DFT results

When Sn4C3Ge (P63mc) is calculated with DFT (PBEsol) (remark: doubtful: it includes the strain energy of another functional's geometry), the formation enthalpy is 0.75 eV/atom.
We ran DFT (PBE) on ZrTaSi2 (Immm) (remark: doubtful: it includes the strain energy of another functional's geometry) and found that its formation enthalpy is -0.37 eV/atom.
We ran DFT (PBE) on HfZrN₂ (P3m1, #156) (remark: doubtful: it includes the strain energy of another functional's geometry) and found that its formation enthalpy is -1.68 eV/atom.
We ran MACE-MPA-0+D3(BJ) (machine-learned potential) on HfSiC₂ (Cm, #8) and found that its formation enthalpy is -0.03 eV/atom.
We ran DFT (PBE) on La₄Ni₁₃C₄ (Cmmm, #65) and found that its formation enthalpy is -0.28 eV/atom.
We ran PBE+U on Mn2PbSb3O8 (Ama2) and found that its formation enthalpy is -1.82 eV/atom.
We ran MACE-MPA-0 (machine-learned potential) on LuAl₂GaO₆ (R3, #146) and found that its formation enthalpy is -2.97 eV/atom.
We ran DFT (PBE) on CuAuTe (Cmcm) (remark: doubtful: it relaxed to a cell whose proportions differ from the given one's by over 8%) and found that its formation enthalpy is 0.06 eV/atom.
When Fe₄SnSi₃ (R3, #146) is calculated with DFT (PBE), the formation enthalpy is -0.22 eV/atom.
When TiPtS₂Se₂ (Pm, #6) is calculated with SevenNet-l3i5+D3(BJ) (machine-learned potential), the formation enthalpy is -0.83 eV/atom.
When BaSrSb (Imm2, #44) is calculated with MACE-MPA-0 (machine-learned potential), the formation enthalpy is -0.84 eV/atom.
When Si4C3Ge (P-43m) is calculated with SevenNet-0 (machine-learned potential), the formation enthalpy is 0.09 eV/atom.
We ran DFT (PBE) on Pb2TeS (R-3m) (remark: doubtful: it includes the strain energy of another functional's geometry) and found that its formation enthalpy is -0.45 eV/atom.
We ran DFT (PBEsol) on FeNiP2Br2 (Pm) and found that its formation enthalpy is -0.28 eV/atom.
We ran DFT (LDA) on Al₂AsP (P3m1, #156) and found that its formation enthalpy is -0.52 eV/atom.
We ran optB86b-vdW on LaScInBiO₆ (Pm, #6) (remark: doubtful: it includes the strain energy of another functional's geometry) and found that its formation enthalpy is -2.52 eV/atom.